Simulation summary

formula	space group	theory	distance to the next valence band [eV]
RbPaBi2	R-3m, no. 166	r2SCAN+rVV10	0.00
Li2NdErSe4	P2/m	r2SCAN	0.07
C20H28Na2O26Zn	C2/m, no. 12	r2SCAN+rVV10	0.00
K4BiTa3O12	Im-3m, no. 229	r2SCAN	0.00
FrHBr2	C2/c, no. 15	r2SCAN+rVV10	0.00
K2LiBi	Cmcm, no. 63	r2SCAN+rVV10	0.06
Sr2SnSe3	Immm	r2SCAN+rVV10	1.26
CsTlSnCl4	I4mm, no. 107	r2SCAN+rVV10	2.62